DFT results

Formula	System	Method	Remark	Result
pristine titanium (0001) substrate	surface Ti atom (bonded to H and 9 Ti; level with the adsorbate-free surface's top heavy atom; one of 2 alike) beside reacted MeOH (split into CH3O (on Ti) and H (on Ti)), coverage 0.84 per nm²	r2SCAN+rVV10	other products may be lower	Ti–H bond length 1.97 Å; minimum Ti–Ti bond length 2.76 Å; longest Ti–Ti bond 3.01 Å
pristine TiN(100)	surface Ti atom (bonded to H and 5 N; level with the adsorbate-free surface's top heavy atom) beside the adsorbed product of the step H2O → OH* + H* (H2O dissociates at a bond to H), coverage 0.86 per nm²	r2SCAN+rVV10	the product may have lower forms	Ti–H bond length 1.78 Å; d_min(Ti–N) 2.12 Å; Ti-N bond length (max) 2.19 Å